At the r2SCAN level, an O atom (bonded to 2 In and 1 Ga at 1.82 to 2.09 Å) in amorphous In-Ga-Zn-O (In:Ga:Zn = 3:1:1) (quenched structure 4, no defects) (remark: such values missed their lab check; a learned potential made the glass) shows a C_Q(¹⁷O) of 5.26 MHz and an asymmetry parameter of the nuclear quadrupole interaction of 0.65.
At the transition-state theory on r2SCAN+rVV10 level, the reaction [C5H7O2]* + Mo(PhEt)2 → [C5H7O2]Mo(PhEt)* + PhEt (Mo(PhEt)2 = bis(ethylbenzene)molybdenum) at a full inhibitor layer of acetylacetone (enol) (bound by Hacac + OH* → C5H7O2* + H2O; 3.6 per nm²), less one molecule per cell, on amorphous Al2O3 with 7.2 OH/nm² (1.11 nm² surface unit cell, gas-phase pressure of 10 Pa) (remark: not checked against measurements; one patch of a glass that a learned potential made; the slab has a lower form; with estimated vibrations) shows an activation energy from the local Arrhenius slope for gaseous product desorption at 250 °C of 0.57 eV, a log10 of the frequency factor for desorption of the gaseous product in s⁻¹ at 250 °C of 16.7 and a decadic logarithm of the rate constant for release of the gaseous product from the surface in s⁻¹ at 250 °C of 11.2.
According to DD-PBE0 on HSE06 geometries, a substitutional Mo impurity in Si (silicon) (spin-1/2 center with net charge -1 and nearly D2d geometry) has a total molybdenum spin population of 0.94 electrons and a total silicon spin population of 0.06 electrons.
At the LDA on r2SCAN geometries level, 1/2[1-10](111) slip in CdSe (cadmium selenide) (#216) (glide-type plane, not shuffle) (remark: not checked against measurements) shows a γ_usf, relaxed parallel as well as perpendicular to the slip plane of 669 mJ/m².
According to transition-state theory with Eckart tunneling on PBE0-D3(BJ)//ωB97X-D3(BJ), the gas-phase reaction WF6 + cyclo[OSiH2OSiH2OSiH2OSiH2] → W(OSiH2OSiH2OSiH2OSiH2F)F5 (second reactant: a molecular model of a siloxane ring of four Si; surface modeled: silica) (remark: not checked against measurements; part of the path wasn't followed, so the barrier may be higher) has a log10 of the high-pressure-limit rate constant (cm³ molecule⁻¹ s⁻¹) at 100 °C of -27.4, a log10 of the high-pressure-limit rate constant (cm³ molecule⁻¹ s⁻¹) at 200 °C of -24.9, a log10 of the high-pressure-limit rate constant (cm³ molecule⁻¹ s⁻¹) at 300 °C of -23.3 and a log10 of the high-pressure-limit rate constant (cm³ molecule⁻¹ s⁻¹) at 400 °C of -22.1.
At the transition-state theory on r2SCAN+rVV10 with RPBE's prefactor level, a molybdenum adatom on iron (110) (remark: this method missed its lab check on barriers; functionals disagree on its spin) shows a hopping rate per path in the easiest direction at 25 °C of 8.6e+07 s⁻¹, a hopping rate per path in the easiest direction at 100 °C of 5.5e+08 s⁻¹, a hopping rate per path in the easiest direction at 250 °C of 4.6e+09 s⁻¹ and a hopping rate per path in the easiest direction at 400 °C of 1.5e+10 s⁻¹.
According to HSE06 on r2SCAN geometries, an O atom (bonded to 2 In and 2 Zn; 3.53 Å from the defect) at an O vacancy (charge 0; the missing O was bonded to 2 In, 1 Ga and 1 Zn; nearest metals Ga at 1.6 Å, Zn at 1.7 Å, In at 2.5 Å, In at 3.2 Å and Ga at 3.8 Å) in a-InGaZnO4 (low density, 5.24 g/cc) (remark: such values missed their lab check; a learned potential made the glass) has a C_Q(¹⁷O) of 1.26 MHz.
At the r2SCAN level, diffusion of the Si self-interstitial along the coincidence interface of tetragonal MoSi2(110) with Ti-terminated TiN(111) (matched at 4:9 surface cells, rotated by 0.1°, TiN strained by 0.9% and 0.6%) (remark: this method missed its lab check; an idealized interface) shows an energy change on moving the defect from bulk MoSi2 to the boundary (negative if energetically favourable) of -2.38 eV.
At the B2GP-PLYP-D3(BJ)//ωB97X-D3(BJ) level, the gas-phase dissociation NbO(OMe)2 → Nb(OMe)2 + O (remark: not checked against measurements) shows a bond dissociation energy at 0 K of 7.35 eV.
According to rev-vdW-DF2, the reaction CO* → C* + O* on Ni(111) (remark: this method missed its lab check) has a forward activation barrier from the adsorbed reactant of 2.83 eV and an Ea,app (from the gas-phase reactant) of 0.82 eV.
According to PBE0-D3(BJ)//ωB97X-D3(BJ), the gas-phase dissociative ionization e⁻ + Mg(NEt2)(OH) → Mg(NEt2) + OH⁺ + 2 e⁻ (remark: not checked against measurements) has a thermodynamic threshold energy at 0 K of 17.43 eV.
At the r2SCAN level, an extra Li atom in hydrogenated amorphous carbon (a-C:H) with 36% H (charge 0, mean over cells) (remark: not checked against measurements; the glass is a bond-switching model; charge or spin leaves the guest in some cells) shows an overall barrier to travel 10 Å from the most stable position of 1.31 eV.